Simulation summary

r²SCAN predicts that Tm2Ge2O7 (P41212) has a Ge–O nearest-neighbor distance of 1.74 Å and a Tm–O nearest-neighbor distance of 2.18 Å.
r2SCAN+rVV10 predicts that (H3O)I·2H2O (Cc) has an O–H nearest-neighbor distance of 0.98 Å and a H–I nearest-neighbor distance of 2.41 Å.
r²SCAN gives In2Sc4CN (P-3m1) a Sc–N nearest-neighbor distance of 2.25 Å, a Sc–C nearest-neighbor distance of 2.27 Å and a Sc–In nearest-neighbor distance of 3.16 Å.
r²SCAN predicts that Pr2SbO5F (P2_1/c) has a Sb–O nearest-neighbor distance of 1.94 Å, a Pr–O nearest-neighbor distance of 2.42 Å and a Pr–F nearest-neighbor distance of 2.46 Å.